{"formula": "SrZn2N2", "sg": "#10", "case": "+0.8% uniaxial strain along [100]", "xc": "DFT-PBEsol", "cell volume per atom [Å^3/atom]": 15}
{"formula": "TaCd3", "sg": "#221", "xc": "DFT-PBE", "E_form [eV atom⁻¹]": 0.3}
{"formula": "SiGe", "sg": "R-3m", "xc": "LAK", "cell volume per atom [Å^3/atom]": 22}
{"formula": "Fe3NiB4", "sg": "#44", "case": "+2.4% biaxial strain in the (010) plane, other dimensions held", "xc": "SevenNet-l3i5 (machine-learned potential)", "energy relative to the unstrained structure [meV per atom]": 10.70, "average in-plane normal stress (+ tensile, − compressive) [GPa]": 8.594}
{"formula": "BaSnTi2O6", "sg": "#107", "xc": "MACE-MPA-0+D3(BJ) (machine-learned potential)", "remark": "doubtful: it relaxed to a cell whose proportions differ from the given one's by over 8%; without LO-TO splitting", "ω_max(Γ) [cm^-1]": 803}
{"formula": "Pt2GeSi", "sg": "#26", "xc": "DFT-PBEsol", "cell parameter a [Å]": 3.655, "lattice constant b [Å]": 6.019, "c lattice constant [Å]": 5.656, "mass density [g/cc]": 13.10, "mean nearest-neighbour distance [Å]": 2.436}
{"formula": "Hf2ZrO6", "sg": "#71", "xc": "DFT-PBEsol", "calculated bandgap energy [eV]": 3.5}
{"formula": "MgZnO2", "sg": "#166", "xc": "DFT-PBE", "remark": "without LO-TO splitting", "ω_max(Γ) [cm^-1]": 529}